DFT results

* strontium hafnium oxide in Cmcm, Ag_Sr (4-fold site), 1/8 substitution: PET-OMat-S+D3(BJ) (machine-learned potential) substitution energy 6.66 eV
* SnGeBi₂Te₅ in R3m, S_Te (next to 6 Bi), 1/20 substitution: rVV10 substitution energy -0.37 eV
* Cu2ZnSiS4 in Pmn21, Cd substituting for Zn, 1 in 4: r2SCAN+D3(BJ) substitution energy 0.39 eV
* 2H-gallium(III) phosphide, Ni_Ga, 1/18 substitution: r2SCAN+rVV10 (remark: doubtful) substitution energy 1.75 eV
* Mg3Cu8Zn in Cm, Li substituting for Cu (site 3 of 4), 1 in 24: r2SCAN+SOC (remark: doubtful: it includes the strain energy of another functional's geometry) substitution energy 0.25 eV
* cobalt phosphoselenide in P2₁/c, Si_P, 1/8 substitution: r2SCAN meta-GGA substitution energy 0.85 eV
* MgLaPtGe₂ in I-4m2, Co_Pt, 1/5 substitution: GGA-PBEsol substitution energy 1.57 eV
* Lu2ZnO4 in C2/m, Zr substituting for Lu (site 2 of 2), 1 in 8: r2SCAN meta-GGA (remark: doubtful: it includes the strain energy of another functional's geometry) substitution energy 0.86 eV
* beta-bismuth orthoniobate, In_Bi (7-fold site), 1/4 substitution: r2SCAN meta-GGA substitution energy -0.76 eV
* WAlO₄ in C2/m, As_O (site 3 of 3), 1/24 substitution: r2SCAN meta-GGA substitution energy 9.85 eV
* ScIn₂AlN₄ in Amm2, Hf_Sc, 1/4 substitution: HSE06 hybrid DFT (remark: doubtful: it includes the strain energy of another functional's geometry) substitution energy 0.72 eV
* PbSi₃ in P-4m2, Ga_Pb, 1/8 substitution: LAK (remark: doubtful: it includes the strain energy of another functional's geometry) substitution energy -0.96 eV
* La₃Ga₄Cl in I4/mcm, In_Ga, 1/16 substitution: MACE-MPA-0 (machine-learned potential) substitution energy 0.43 eV
* Sb₂AsS₂ in C2/m, Mo_Sb (3-fold site), 1/12 substitution: SevenNet-0 (machine-learned potential) (remark: doubtful: it includes the strain energy of another functional's geometry) substitution energy 0.46 eV
* Ca₂MgZn₄Ge₃ in P-4m2, In_Mg, 1/4 substitution: HSE06 hybrid DFT substitution energy 0.14 eV
* PdNiF₆ in R-3, Cu_Ni, 1/4 substitution: r2SCAN+rVV10 substitution energy 1.54 eV
* Mg3Cd4S4Se3 in P1, Te substituting for S (next to 1 Cd and 3 Mg), 1 in 8: PET-OMat-S (machine-learned potential) substitution energy 1.00 eV
* Sc5Hf3N8 in R-3m, Cl substituting for N (next to 2 Hf and 4 Sc), 1 in 16: r2SCAN+D3(BJ)-ATM (remark: doubtful: it includes the strain energy of another functional's geometry) substitution energy 4.02 eV
* Hg₂Zn₃Se₃Te₂ in Cm, Fe_Zn (site 1 of 3), 1/9 substitution: r2SCAN meta-GGA substitution energy 1.24 eV
* PtAg₃ in Pm-3m, Sb_Ag, 1/24 substitution: GGA-PBEsol substitution energy -0.95 eV
* Hf₃Zr₂C₃N₂ in Cm, B_C (site 3 of 3), 1/9 substitution: GGA-PBEsol substitution energy 1.07 eV
* YCuSi in P4/nmm, Ga_Si, 1/8 substitution: r2SCAN meta-GGA substitution energy 0.45 eV
* AgH3NBr in P21/m, C substituting for N, 1 in 12: SCAN+rVV10 (remark: doubtful: it includes the strain energy of another functional's geometry) substitution energy 2.72 eV
* rhombohedral aluminium carbide in R-3m, Mn_Al (site 2 of 2), 1/16 substitution: GGA-PBEsol substitution energy 1.84 eV
* Ga2AlAs3 in R3, Sn substituting for Al (site 1 of 2), 1 in 8: r2SCAN+D3(BJ)-ATM (remark: doubtful) substitution energy 2.01 eV
* In8N3As5 in Pmm2, P substituting for As (site 1 of 3), 1 in 10: HSE06 hybrid DFT (remark: doubtful: it includes the strain energy of another functional's geometry) substitution energy 0.08 eV
* BaSn₂O₃ in Pca2₁, As_O (site 2 of 3), 1/12 substitution: HSE06 hybrid DFT (remark: doubtful: it includes the strain energy of another functional's geometry) substitution energy 4.17 eV
* open-framework elemental silicon (Si24), Zn_Si (site 1 of 3), 1/60 substitution: DFT-LDA (remark: doubtful: it includes the strain energy of another functional's geometry) substitution energy 2.01 eV
* silver indium diselenide in R-3m, Pb_Ag, 1/7 substitution: HSE06 hybrid DFT (remark: doubtful: it includes the strain energy of another functional's geometry) substitution energy -0.77 eV
* MgSc₂Ni in P4/mmm, Zn_Mg, 1/8 substitution: SevenNet-0 (machine-learned potential) substitution energy -0.35 eV
* In₅P₂As₂Sb in Cm, Mg_In (next to 2 As and 2 P), 1/15 substitution: GGA-PBEsol substitution energy -0.19 eV
* cinnabar-type mercuric selenide in P3₂21, Na_Hg, 1/12 substitution: HSE06 hybrid DFT substitution energy -0.11 eV